First-principles data

compound	system	functional	remark	result
Cl substituting for Si at the B20 CoSi(001)/Ti-terminated TiN(111) coincidence interface	Γ = 1/1.15 atoms/nm², 6:15 interface supercell, twisted by 0°, TiN lattice strained 1.5% and -2.4%	RPBE	not checked against measurements; an idealized interface, with no sites tried inside the TiN; the interface was relaxed in a higher electronic state	segregation energy from a substitutional site in bulk CoSi (negative if bound) (most stable site) -2.30 eV
Cl on the Co sublattice at the coincidence-site interface of B20 CoSi(001) and O-terminated α-quartz SiO2(0001)	substituting for Co 0.7 Å from the interface plane, towards the SiO2, one solute atom per 1.54 nm², matched at 8:7 surface cells, rotated by 0°, SiO2 strained by 2.9% and 1.8%	r²SCAN	not checked against measurements; an idealized interface, with no sites tried inside the SiO2; the partner has distorted; the host has moments that may be an artifact; the interface was relaxed in a higher electronic state; the solute relaxes over 1 Å off that site	segregation energy from a substitutional site in bulk CoSi (negative if bound) -6.52 eV